[r2SCAN] Y3Mg3RhCuAu in P-6: calculated band gap with spin-orbit coupling = 0.00 eV
[r2SCAN] Ba₂Mg₃AlSn₄ in P4̄m2, tetragonal: calculated band gap with spin-orbit coupling = 0.00 eV
[r2SCAN] MgAuAl in Pnma: calculated band gap with spin-orbit coupling = 0.00 eV
[r2SCAN] Ag₆ZnSb in P4/mmm, tetragonal: calculated band gap with spin-orbit coupling = 0.00 eV